Calculated properties

r2SCAN on HSE06 geometries gives Os_Hf in m-hafnium oxide (charge 0, spin 1, about C1 symmetry, nucleus: O with 3 Hf at 2.07 to 2.13 Å, 2.71 Å from the atom with the most spin) (remark: in a test radical the isotropic part was over 25% off the all-electron value) an isotropic ¹⁷O hyperfine constant A_iso of -14.0 MHz and a uniaxial hyperfine constant b of the oxygen-17 nucleus (A∥ = a + 2b) of -3.85 MHz.
DD-PBE0 on HSE06 geometries predicts that Mo_Ti in tetragonal strontium titanate in I4/mcm, No. 140 (charge +1, spin 1/2, about C1 symmetry, nucleus: O with 1 Mo at 1.89 Å, 1 Ti at 2.10 Å and 2 Sr at 2.72 to 2.73 Å, 1.89 Å from the atom with the most spin) (remark: some of the distortion may be the host's own) has an isotropic ¹⁷O hyperfine constant A_iso of 2.13 MHz, a uniaxial hyperfine constant b of the oxygen-17 nucleus (A∥ = a + 2b) of -1.36 MHz, a ¹⁷O quadrupole coupling constant of -0.47 MHz and an atomic spin population (Voronoi partitioning) of -0.012 electrons.
DD-PBE0 on HSE06 geometries predicts that the In_Sn–Nb_Sn pair in cassiterite (tin dioxide) (charge +1, spin 1/2, about Cs symmetry, nucleus: O with 2 Sn at 2.16 to 2.18 Å and 1 In at 2.28 Å, with the most spin) has an isotropic ¹⁷O hyperfine constant A_iso of -51.3 MHz, a uniaxial hyperfine constant b of the oxygen-17 nucleus (A∥ = a + 2b) of -131 MHz, a ¹⁷O quadrupole coupling constant of -13.5 MHz and an atomic spin population (Voronoi partitioning) of 0.895 electrons.
r2SCAN on HSE06 geometries gives the Ge_Zr–Y_Zr pair in monoclinic zirconia in P21/c, No. 14 (charge 0, spin 1/2, about C1 symmetry, nucleus: O with 3 Zr at 2.05 to 2.17 Å, 2.74 Å from the atom with the most spin) (remark: a lower, rearranged state exists; in a test radical the isotropic part was over 25% off the all-electron value) an isotropic ¹⁷O hyperfine constant A_iso of -4.02 MHz and a uniaxial hyperfine constant b of the oxygen-17 nucleus (A∥ = a + 2b) of -4.05 MHz.
r2SCAN on HSE06 geometries gives Bi on Al's site in alpha-Al2O3 in R-3c (charge +1, spin 1/2, about C3 symmetry, nucleus: O with 3 Al at 1.87 to 2.01 Å and 1 Bi at 2.22 Å, 2.22 Å from the atom with the most spin, mean of 3 alike) (remark: in a test radical the isotropic part was over 25% off the all-electron value) an isotropic ¹⁷O hyperfine constant A_iso of -21.5 MHz and a uniaxial hyperfine constant b of the oxygen-17 nucleus (A∥ = a + 2b) of -10.6 MHz.
PBEsol on HSE06 geometries predicts that Os_Mg in B1 magnesium oxide (charge +2, spin 1, about D4h symmetry, nucleus: O with 6 Mg at 2.05 to 2.13 Å, 4.68 Å from the atom with the most spin, mean of 16 alike) has an isotropic ¹⁷O hyperfine constant A_iso of -0.26 MHz, a uniaxial hyperfine constant b of the oxygen-17 nucleus (A∥ = a + 2b) of -0.23 MHz, a ¹⁷O quadrupole coupling constant of -0.23 MHz and an atomic spin population (Voronoi partitioning) of 0.002 electrons.
PBEsol on HSE06 geometries gives the Hf_Ge–Vac_Ge pair in α-quartz germanium dioxide in P3121, No. 152 (charge -1, spin 1/2, about C1 symmetry, nucleus: O with 1 O at 1.31 Å and 1 Hf at 2.57 Å, part of the defect and with the most spin) an isotropic ¹⁷O hyperfine constant A_iso of -23.0 MHz, a uniaxial hyperfine constant b of the oxygen-17 nucleus (A∥ = a + 2b) of -101 MHz, a ¹⁷O quadrupole coupling constant of 16.1 MHz and an atomic spin population (Voronoi partitioning) of 0.595 electrons.
r2SCAN on HSE06 geometries predicts that the F_O–Y_Hf pair in zircon-type hafnium silicate (charge -1, spin 1/2, about Cs symmetry, nucleus: O with 1 Si at 1.64 Å and 2 Hf at 2.08 to 2.28 Å, 1.64 Å from the atom with the most spin, mean of 2 alike) (remark: this charge is never the stable one; in a test radical the isotropic part was over 25% off the all-electron value) has an isotropic ¹⁷O hyperfine constant A_iso of -58.8 MHz and a uniaxial hyperfine constant b of the oxygen-17 nucleus (A∥ = a + 2b) of -8.42 MHz.
DD-PBE0 on HSE06 geometries gives the Li_Ga–Sn_Ga pair in beta-gallium oxide in C2/m, No. 12 (charge 0, spin 1/2, on the Ga site with 6 O at a mean 2.00 Å and the Ga site with 6 O at a mean 2.00 Å, about C1 symmetry, nucleus: O with 2 Ga at 1.80 Å and 1 Li at 1.97 Å, 2.91 Å from the atom with the most spin) an isotropic ¹⁷O hyperfine constant A_iso of -8.86 MHz, a uniaxial hyperfine constant b of the oxygen-17 nucleus (A∥ = a + 2b) of -5.52 MHz, a ¹⁷O quadrupole coupling constant of 5.77 MHz and an atomic spin population (Voronoi partitioning) of 0.030 electrons.
DD-PBE0 on HSE06 geometries predicts that the N_O–Li_i pair in α-quartz silica in P3221, No. 154 (charge -1, spin 1/2, about C1 symmetry, nucleus: O with 2 Si at 1.61 to 1.63 Å, 3.29 Å from the atom with the most spin) (remark: this charge is never the stable one) has an isotropic ¹⁷O hyperfine constant A_iso of -14.9 MHz, a uniaxial hyperfine constant b of the oxygen-17 nucleus (A∥ = a + 2b) of -2.27 MHz, a ¹⁷O quadrupole coupling constant of -5.71 MHz and an atomic spin population (Voronoi partitioning) of 0.028 electrons.
HSE06 gives Fe_Y in cubic yttrium oxide (charge -2, spin 3/2, on the Y site with 6 O at a mean 2.28 Å, about C1 symmetry, nucleus: O with 4 Y at 2.23 to 2.29 Å, 3.57 Å from the atom with the most spin) an isotropic ¹⁷O hyperfine constant A_iso of 2.59 MHz, a uniaxial hyperfine constant b of the oxygen-17 nucleus (A∥ = a + 2b) of 0.30 MHz, a ¹⁷O quadrupole coupling constant of -0.75 MHz, an EFG asymmetry parameter η of 0.38, an atomic spin population (Voronoi partitioning) of -0.027 electrons and a N_s↑ − N_s↓ in the atom's PAW sphere of -0.001 electrons.
DD-PBE0 on HSE06 geometries gives the F_O–Zn_In pair in cubic indium oxide (charge +1, spin 1/2, on the In site with 6 O at a mean 2.19 Å, about C1 symmetry, nucleus: O with 1 Zn at 2.06 Å and 3 In at 2.22 to 2.38 Å, with the most spin) an isotropic ¹⁷O hyperfine constant A_iso of -44.8 MHz, a uniaxial hyperfine constant b of the oxygen-17 nucleus (A∥ = a + 2b) of -69.1 MHz, a ¹⁷O quadrupole coupling constant of -8.03 MHz and an atomic spin population (Voronoi partitioning) of 0.437 electrons.
r2SCAN on HSE06 geometries predicts that Al on Zr's site next to Ti on Hf's site in HfZrO4 in Pc (polar orthorhombic phase, Hf and Zr in alternate (001) planes, charge 0, spin 1/2, about C1 symmetry, nucleus: O with 1 Al at 1.98 Å, 1 Zr at 2.03 Å and 1 Hf at 2.14 Å, 2.47 Å from the atom with the most spin) (remark: a lower, rearranged state exists; in a test radical the isotropic part was over 25% off the all-electron value) has an isotropic ¹⁷O hyperfine constant A_iso of -23.4 MHz and a uniaxial hyperfine constant b of the oxygen-17 nucleus (A∥ = a + 2b) of -20.2 MHz.
PBEsol on HSE06 geometries gives the Si_La–Sr_La pair in A-lanthanum oxide (charge +1, spin 1/2, about C1 symmetry, nucleus: O with 4 La at 2.37 to 2.45 Å, 2.88 Å from the atom with the most spin) (remark: a lower, rearranged state exists) an isotropic ¹⁷O hyperfine constant A_iso of -4.13 MHz, a uniaxial hyperfine constant b of the oxygen-17 nucleus (A∥ = a + 2b) of -11.5 MHz, a ¹⁷O quadrupole coupling constant of -1.49 MHz and an atomic spin population (Voronoi partitioning) of 0.074 electrons.
PBEsol on HSE06 geometries gives a vanadium atom occupying a silicon lattice site in sinoite (disilicon dinitride oxide) (charge -1, spin 1, about C1 symmetry, nucleus: O with 1 Si at 1.59 Å and 1 V at 1.81 Å, 1.81 Å from the atom with the most spin) an isotropic ¹⁷O hyperfine constant A_iso of 4.89 MHz, a uniaxial hyperfine constant b of the oxygen-17 nucleus (A∥ = a + 2b) of -0.85 MHz, a ¹⁷O quadrupole coupling constant of -2.32 MHz and an atomic spin population (Voronoi partitioning) of 0.024 electrons.
PBEsol on HSE06 geometries gives the N_O–Na_Zn pair in wurtzite zinc oxide in P63mc, No. 186 (charge -1, spin 1/2, about C3v symmetry, nucleus: O with 4 Zn at 1.96 to 2.01 Å, 3.01 Å from the atom with the most spin, mean of 3 alike) an isotropic ¹⁷O hyperfine constant A_iso of -12.1 MHz, a uniaxial hyperfine constant b of the oxygen-17 nucleus (A∥ = a + 2b) of -5.80 MHz, a ¹⁷O quadrupole coupling constant of 0.33 MHz and an atomic spin population (Voronoi partitioning) of 0.034 electrons.